| compound | space group | system | theory | remark | surface energy [J/m2] |
|---|---|---|---|---|---|
| (102̄) Sc₆CP₂ surface | P2₁/c | - | r2SCAN meta-GGA | - | 1.37 |
| (100) Si₂BP surface | Pna2₁ | - | r2SCAN meta-GGA | - | 1.49 |
| (130) K₂MnCr₂S₆ surface | C2/m | - | r2SCAN meta-GGA | - | 0.54 |
| (113) tetragonal Ru₂Ge₃ surface | - | - | r2SCAN meta-GGA | may be polar | 1.80 |
| (111) double perovskite La₂MnTiO₆ surface | - | - | r2SCAN meta-GGA | - | 1.07 |
| Zr5Ge2Te4 | R-3m | (0001) surface | r²SCAN+D4 | - | 0.17 |
| (110) YZn₁₁Al surface | C2/m | - | r2SCAN meta-GGA | - | 1.00 |
| Sr₁₂Al₁₄O₃₃ (S12A7) | I4̄ | (211) surface plane | r²SCAN+rVV10 | perhaps lowered by a distortion | 1.20 |